First-principles data

r²SCAN run on MnSn2 in I4/mcm, No. 140, (101) slab finished: work function = 4.2 eV
r²SCAN+rVV10 run on Si2TeSe2 in Cc, No. 9 finished: magnetic moment = 0.0 μB/atom